Computed values

[GGA-PBEsol] lanthanum monoxide (LaO) (space group Fm-3m, #225): average volume per atom = 16.5 Å³ per atom
[GGA-PBEsol] Br1 Cl3 Mg2, atomically thin sheet: average in-plane Young's modulus Y_2D = 31.09 N/m, alloy formation energy referenced to the corresponding MgCl2 and MgBr2 sheets = 10.02 meV/atom
[r²SCAN] Mo1 Re1 Se4 (space group Cm, #8) (remark: doubtful: it includes the strain energy of another functional's geometry): E_form = -0.44 eV atom⁻¹
[LDA] 3C-silver, (111) surface, 12.0 Å film: electron work function = 4.85 eV; vs lab value: work function 4.42 eV (single crystal, (111) face)
[GGA-PBE] CsK3Cl4 (space group Im-3m): relative permittivity ε_r (electronic contribution, averaged over directions) = 2.599, n_avg (long-wavelength limit, mean over directions) = 1.612, refractive index difference n_e − n_o = 0.000
[GGA-PBEsol] α-quartz silica (space group P3221, #154), silicon-site gallium (GaSi), 16.7% Ga: net spin magnetic moment per cell = 1 μB, highest spin magnetic moment among all atomic sites = 0.178 μB
[r²SCAN] MgC4H4O4 (space group C2), neutral H interstitial, 26-atom cell, from the pure elements (remark: doubtful: it includes the strain energy of another functional's geometry): defect formation enthalpy ΔH_f = 2.19 eV
[r²SCAN] Au1 Si3 Sr1 (space group I4mm, #107), (100) surface, 6.6 Å film: electron work function = 3.98 eV
[PBE+D3(BJ)] tetragonal silver indium selenide, neutral vacancy on the indium sublattice (VIn), 32-atom cell: computed widest DOS gap near the Fermi level E_F = 0.201 eV, computed highest occupied to lowest unoccupied eigenvalue gap = 0.000 eV; vs lab value: undoped AgInSe2 (I-42d): band gap 1.18 eV
[r²SCAN] rutile germanium dioxide (space group P42/mnm, #136), (110) surface, 15.6 Å film: electron affinity χ = 5.95 eV
[GGA-PBEsol] orthorhombic CaCl2 (space group Pnnm), Sb substituting for Ca, 25% Sb: net spin magnetic moment per cell = 1 μB, highest spin magnetic moment among all atomic sites = 0.365 μB
[revPBE] Ni1 Ru1, (110) slab, about 9 Å thick ({100} on the underlying cubic axes), with Fe for the outermost Ru: magnetic moment per atom = 0.81 μ_B/atom